{"compound": "InGaZnO4", "space_group": "P2/m", "system": "N on O's site next to N on O's site, Ga and Zn ordered in rows, charge +3, spin 1/2, on the O site with 2 Ga and 2 Zn at a mean 1.99 Å and the O site with 1 Ga and 3 In at a mean 2.15 Å, about Cs symmetry, nucleus: Ga with 3 O at 1.80 to 1.83 Å and 1 N at 1.98 Å, 2.47 Å from the atom with the most spin", "method": "PBEsol on HSE06 geometries", "remark": "the isotropic part lacks core polarization", "A_iso(⁶⁹Ga) [MHz]": 312, "Ga-69 dipolar hyperfine constant A_dip (A∥ = A_iso + 2A_dip) [MHz]": 27.2}
{"compound": "gallium nitride", "system": "Fe_Ga–V_Ga, charge -3, spin 5/2, about C1 symmetry, nucleus: Ga with 4 N at 1.93 to 1.96 Å, 3.18 Å from the atom with the most spin", "method": "hybrid DFT (HSE06)", "remark": "the isotropic part lacks core polarization", "A_iso(⁶⁹Ga) [MHz]": 5.74, "Ga-69 dipolar hyperfine constant A_dip (A∥ = A_iso + 2A_dip) [MHz]": 0.85}
{"compound": "β-gallium oxide", "space_group": "C2/m", "system": "As_O defect, charge 0, spin 1/2, on the O site with 3 Ga at a mean 1.91 Å, about Cs symmetry, nucleus: Ga with 6 O at 1.94 to 2.09 Å, 4.46 Å from the atom with the most spin, mean of 2 alike", "method": "DD-PBE0 on HSE06 geometries", "remark": "this charge is never the stable one; the isotropic part lacks core polarization", "A_iso(⁶⁹Ga) [MHz]": 24.2, "Ga-69 dipolar hyperfine constant A_dip (A∥ = A_iso + 2A_dip) [MHz]": 2.10}